Calculated properties

inward diffusion of H at the Si/Ti-terminated Ti5Si3(0001) surface, 2.1 H atoms/nm², from its most stable site on the surface to that up to 2.15 Å deep, no tunneling
functional: rev-vdW-DF2 + harmonic transition-state theory
remark: not checked against measurements
log10 of the rate coefficient in 1/s at 200 °C: 5.1
log10 of the rate coefficient in 1/s at 300 °C: 6.5
log10 of the rate coefficient in 1/s at 400 °C: 7.6

Si(100)-(2×1), with one NH2 and one H on each dimer, and every NH2 on the same side of the row, C atom (bonded to 3 H and Al; one of 2 alike) of intact adsorbed AlMe2(OiPr), coverage 0.85 per nm²
functional: PBEsol ΔSCF on r2SCAN+rVV10 geometries
remark: its lab check passed, but had no case like this
C 1s binding energy (referenced to the vacuum level of the adsorbate-free surface, calibrated to one measured line): 287.43 eV

anosovite-type Ta3N5, Gd on the Ta site (GdTa), 4c site, 6 N neighbors at an average distance of 2.08 Å, Δμ_Gd = -3.28 eV and Δμ_Ta = -1.68 eV relative to the pure elements
functional: r2SCAN with HSE06 band edges
remark: the guest's 4f shell is frozen; not checked against measurements
defect formation energy at the valence band maximum (q = +2): 2.01 eV
defect formation energy at the valence band maximum (q = +1): 2.85 eV

O vacancy in the interfacial region of orthorhombic HfO2(100) on amorphous Al2O3, z = 1.3 Å into a-Al2O3 (z = 0 at interface 1), bonding neighbors: 3 Al
functional: HSE06 hybrid DFT
remark: one site in one model; includes a wider rearrangement of the stack; not converged with the cell's size; a lower structure may be missing; this method missed its lab check
E_t − E_V (+2/0, o-HfO2): 3.93 eV
(+2/0) CTL below the CBM of orthorhombic HfO2: 2.10 eV
(+2/0) charge transition level above the a-Al2O3 VBM: 3.56 eV
E_c − E(+2/0), amorphous Al2O3: 1.88 eV

SiH2I2 adsorbed on Si-terminated MnP-type RhSi(011) (axes b < a < c) precovered with 15.2 F per nm², 1.58 nm² cell
functional: optB88-vdW//rev-vdW-DF2
remark: the same calculation in rev-vdW-DF2 missed its lab check on clean surfaces; the surface itself rearranges; the layer rearranges into a lower form than its reference; an adsorbed state may be short-lived; it may split as it lands; the layer has a lower arrangement that the search missed; may include a further rebuilding of the surface; the layer is metastable; it binds differently on the clean surface
shift in adsorption energy vs. the clean surface (positive if weaker): 0.25 eV

unmodified tungsten (110), ordered monolayer of the carboxylic acid C8H8O2 (R-COOH → RCOO* + ½ H2, R = benzyl), packing density 4.04 molecules/nm², 2 per supercell
functional: optB88-vdW on rev-vdW-DF2 geometries
remark: this kind of calculation missed its lab check; such changes were mostly too negative; noisy by about 0.05 eV
change in work function after coating (Δφ): -1.77 eV

Cu(dmap)2 adsorbed on Al-terminated θ-CuAl2(001) precovered with 5.5 C2H5 per nm², 1.83 nm² cell, dmap: 1-dimethylamino-2-propoxide
functional: RPBE//rev-vdW-DF2
remark: the same calculation in rev-vdW-DF2 missed its lab check on clean surfaces; the surface itself rearranges; the layer rearranges into a higher form than its reference, and a lower one may exist; an adsorbed state may be short-lived; it may split as it lands; a bond is so stretched that an adsorbate may be little more than its pieces; the clean surface was searched harder than the layer
shift in adsorption energy vs. the clean surface (positive if weaker): 5.66 eV

In-Zn-O in the amorphous phase (In:Zn at. ratio 1:2), Zn atom (bonded to 4 O; 3.42 Å from the defect) at interstitial H (charge -1; as H on metal; nearest metals Zn at 1.6 Å, Zn at 1.9 Å, In at 2.2 Å, Zn at 3.0 Å and In at 3.4 Å)
functional: r2SCAN meta-GGA
remark: such values missed their lab check; a learned potential made the glass; usually not the lowest form at this charge
C_Q(⁶⁷Zn): 17.8 MHz
η (EFG): 0.83

the reaction NH3* + F* → NH2* + HF* on Al/Cu-terminated η2-CuAl(001) (axes b < c < a)
functional: rev-vdW-DF2
remark: this method missed its lab check; a lower minimum lies just before the saddle
activation barrier with respect to the separately adsorbed reactants: 1.75 eV

Pb on 1L 1T-SnS2 (one adsorbed atom)
functional: transition-state theory on HSE06//r2SCAN+rVV10 with r2SCAN+rVV10's prefactor
remark: the same calculation in r2SCAN+rVV10 missed its lab check on barriers; may depend on the cell and k-mesh
per-path rate constant for hopping in the lowest-barrier direction at 25 °C: 1800 s⁻¹
per-path rate constant for hopping in the lowest-barrier direction at 100 °C: 120000 s⁻¹
per-path rate constant for hopping in the lowest-barrier direction at 250 °C: 1.6e+07 s⁻¹
per-path rate constant for hopping in the lowest-barrier direction at 400 °C: 2.3e+08 s⁻¹

GaN, Sr on the Ga site (SrGa), charge -1, atom: N with 3 Ga at 1.88 Å and 1 Sr at 2.33 Å, 2.3 Å from the defect
functional: r2SCAN meta-GGA
net Bader charge on N in the ground state: -1.67 e
N Bader charge variation ΔQ with respect to the perfect lattice: -0.06 e

hexagonal BN, missing B atom (VB), overall spin moment 1 μB when the defect charge is 0, 2 μB when it is -1
functional: HSE06 hybrid DFT
remark: may be a broken-symmetry spin state
configuration-coordinate difference ΔQ between the q = 0 and q = -1 equilibrium geometries: 0.80 amu^½ Å
max. atomic displacement, 0/-1: 0.10 angstrom